DFT results

With SevenNet-0 (machine-learned potential), we obtain for Fe4AsP [P4mm, #99] a second-order elastic constant C11 of 168.6 GPa, a second-order elastic constant C12 of 97.57 GPa, a second-order elastic constant C13 of 114.8 GPa, a second-order elastic constant C33 of 273.9 GPa and a second-order elastic constant C44 of -41.42 GPa.

With PET-OMat-S (machine-learned potential), we obtain for GaCuPt [F-43m, #216] a second-order elastic constant C11 of 112.9 GPa, a second-order elastic constant C12 of 132.7 GPa and a second-order elastic constant C44 of -14.05 GPa.

Calculations on W2Ni [Fm-3m, #225] with SevenNet-l3i5 (machine-learned potential) (remark: doubtful: the cell is unstable against strain in DFT) yield a second-order elastic constant C11 of 202.7 GPa, a second-order elastic constant C12 of 240.0 GPa and a second-order elastic constant C44 of 11.97 GPa.

With SevenNet-l3i5 (machine-learned potential), we obtain for ZrH2 [Fm-3m] (on the lattice of TiH2) a second-order elastic constant C11 of 426.1 GPa, a second-order elastic constant C12 of 490.1 GPa and a second-order elastic constant C44 of 48.36 GPa.

Calculations on AlY2P3 [P-6m2, #187] with PET-OMAD-S (machine-learned potential) yield a second-order elastic constant C11 of 152.3 GPa, a second-order elastic constant C12 of 53.56 GPa, a second-order elastic constant C13 of 46.28 GPa, a second-order elastic constant C33 of 183.0 GPa and a second-order elastic constant C44 of -59.00 GPa.

Calculations on InBN2 [P3m1, #156] with PET-OMAD-S (machine-learned potential) (remark: doubtful: the cell is unstable against strain in DFT) yield a second-order elastic constant C11 of 97.84 GPa, a second-order elastic constant C12 of 248.5 GPa, a second-order elastic constant C13 of 110.1 GPa, a second-order elastic constant C33 of 547.2 GPa and a second-order elastic constant C44 of 62.77 GPa.

With MACE-MPA-0 (machine-learned potential), we obtain for Ga6PdAg [P4/mmm, #123] a second-order elastic constant C11 of 58.39 GPa, a second-order elastic constant C12 of 48.95 GPa, a second-order elastic constant C13 of 54.05 GPa, a second-order elastic constant C33 of 101.0 GPa and a second-order elastic constant C44 of -32.72 GPa.

With PBEsol, we obtain for La [Im-3m] (remark: doubtful: the cell is unstable against strain in DFT) a second-order elastic constant C11 of -13.24 GPa, a second-order elastic constant C12 of 49.13 GPa and a second-order elastic constant C44 of 4.44 GPa. In the lab, La (Im-3m) shows a C44 of 10 GPa (bcc, bcc phase, stabilised by temperature).

With r2SCAN, we obtain for B2 PtMn [Pm-3m] (remark: not the ground state) a second-order elastic constant C11 of 79.44 GPa, a second-order elastic constant C12 of 229.2 GPa, a second-order elastic constant C44 of 103.5 GPa and a largest atomic spin magnetic moment of 4.109 μB. Experiment gives PtMn (P4/mmm) an ordered moment of 4.3 μB (for Mn, neutron diffraction).

Calculations on Na6NP [P-6m2, #187] with PET-MAD-S 1.6 (machine-learned potential) yield a second-order elastic constant C11 of 36.74 GPa, a second-order elastic constant C12 of 40.00 GPa, a second-order elastic constant C13 of 4.82 GPa, a second-order elastic constant C33 of 83.01 GPa and a second-order elastic constant C44 of 6.30 GPa.

Calculations on PbZnSnSe4 [I-4] with PET-MAD-S 1.6+D3(BJ) (machine-learned potential) yield a second-order elastic constant C11 of 40.37 GPa, a second-order elastic constant C12 of 38.83 GPa, a second-order elastic constant C13 of 18.75 GPa, a second-order elastic constant C33 of 32.73 GPa and a second-order elastic constant C44 of -19.47 GPa.

Calculations on GaBAsSb [P3m1, #156] with PET-OMAD-S (machine-learned potential) (remark: doubtful: the cell is unstable against strain in DFT) yield a second-order elastic constant C11 of 130.7 GPa, a second-order elastic constant C12 of 42.87 GPa, a second-order elastic constant C13 of 38.61 GPa, a second-order elastic constant C33 of 87.17 GPa and a second-order elastic constant C44 of -10.46 GPa.

With PET-OMat-S (machine-learned potential), we obtain for Cu3Cd3P4 [P-42m, #111] a second-order elastic constant C11 of 103.5 GPa, a second-order elastic constant C12 of 57.34 GPa, a second-order elastic constant C13 of 54.97 GPa, a second-order elastic constant C33 of 97.55 GPa and a second-order elastic constant C44 of -5.79 GPa.

With PET-OMat-S (machine-learned potential), we obtain for AlAu5 [R32, #155] a second-order elastic constant C11 of 128.2 GPa, a second-order elastic constant C12 of 139.7 GPa, a second-order elastic constant C13 of 117.6 GPa, a second-order elastic constant C33 of 166.5 GPa and a second-order elastic constant C44 of -15.99 GPa.

With MACE-MPA-0 (machine-learned potential), we obtain for Pd4PtGe [P-6m2] a second-order elastic constant C11 of 208.6 GPa, a second-order elastic constant C12 of 215.9 GPa, a second-order elastic constant C13 of 109.4 GPa, a second-order elastic constant C33 of 286.7 GPa and a second-order elastic constant C44 of 15.52 GPa.

With PET-OMat-S (machine-learned potential), we obtain for Pd4GeSi3 [R3, #146] a second-order elastic constant C11 of 179.6 GPa, a second-order elastic constant C12 of 112.8 GPa, a second-order elastic constant C13 of 113.5 GPa, a second-order elastic constant C33 of 147.5 GPa and a second-order elastic constant C44 of -0.01 GPa.

With MACE-MPA-0 (machine-learned potential), we obtain for CuAl [Pm-3m] (remark: doubtful: the cell is unstable against strain in DFT) a second-order elastic constant C11 of 105.9 GPa, a second-order elastic constant C12 of 118.8 GPa and a second-order elastic constant C44 of 59.89 GPa.

Calculations on HgAg2 [P6/mmm, #191] with MACE-MPA-0 (machine-learned potential) yield a second-order elastic constant C11 of 91.24 GPa, a second-order elastic constant C12 of 70.98 GPa, a second-order elastic constant C13 of 39.87 GPa, a second-order elastic constant C33 of 135.4 GPa and a second-order elastic constant C44 of -1.06 GPa.

With PET-MAD-S 1.6 (machine-learned potential), we obtain for Hg2NF [R3m] a second-order elastic constant C11 of 75.36 GPa, a second-order elastic constant C12 of 89.14 GPa, a second-order elastic constant C13 of 36.56 GPa, a second-order elastic constant C33 of 64.52 GPa and a second-order elastic constant C44 of 1.39 GPa.

With LDA, we obtain for SbGaAs2 [R3m, #160] (remark: doubtful: the cell is unstable against strain in DFT) a second-order elastic constant C11 of 82.88 GPa, a second-order elastic constant C12 of 35.67 GPa, a second-order elastic constant C13 of 17.99 GPa, a second-order elastic constant C33 of 63.12 GPa and a second-order elastic constant C44 of -26.62 GPa.

With MACE-MPA-0 (machine-learned potential), we obtain for Ni2RhFe [Fm-3m, #225] a second-order elastic constant C11 of 156.4 GPa, a second-order elastic constant C12 of 220.5 GPa and a second-order elastic constant C44 of 104.2 GPa.

Calculations on AlRu3 [Fm-3m, #225] (on the lattice of Cu3Al) with MACE-MPA-0 (machine-learned potential) yield a second-order elastic constant C11 of 458.1 GPa, a second-order elastic constant C12 of 481.5 GPa and a second-order elastic constant C44 of 197.6 GPa.

With r2SCAN, we obtain for HgTa3 [Pm-3m, #221] (remark: doubtful: the cell is unstable against strain in DFT) a second-order elastic constant C11 of 135.5 GPa, a second-order elastic constant C12 of 218.1 GPa and a second-order elastic constant C44 of 65.25 GPa.

With GFN1-xTB (tight binding), we obtain for In4NPAs2 [P-42m, #111] a second-order elastic constant C11 of 78.12 GPa, a second-order elastic constant C12 of 52.51 GPa, a second-order elastic constant C13 of 50.41 GPa, a second-order elastic constant C33 of 77.80 GPa and a second-order elastic constant C44 of -7.84 GPa.

With PET-OMAD-S (machine-learned potential), we obtain for PbCu2PAs [P4mm, #99] a second-order elastic constant C11 of 76.68 GPa, a second-order elastic constant C12 of 40.14 GPa, a second-order elastic constant C13 of 50.09 GPa, a second-order elastic constant C33 of 98.01 GPa and a second-order elastic constant C44 of -8.48 GPa.

With SevenNet-l3i5 (machine-learned potential), we obtain for sodium oxide (Na2O) [Pn-3m, #224] (on the lattice of Ag2O) a second-order elastic constant C11 of 36.63 GPa, a second-order elastic constant C12 of 55.80 GPa and a second-order elastic constant C44 of 4.08 GPa.